r2SCAN ΔSCF on HSE06 geometries predicts that a Si atom (bonded to 2 O at 1.58 to 1.59 Å, 1 H at 1.67 Å and 1 Si at 2.34 Å; bonded to the added H; 1.1 Å into the Si from the interface) at a regular Si-Si bond with added H (charge +1; 1.9 Å into the Si from the interface) in a stack of Si(001)–SiO2 interface model 2 (remark: atoms' shifts narrowly missed their lab check; one small model of the interface; the frozen core made Si's shifts 12% too large in test molecules) has a silicon 2p core-electron binding energy relative to its average inside the Si with the defect absent of 2.81 eV.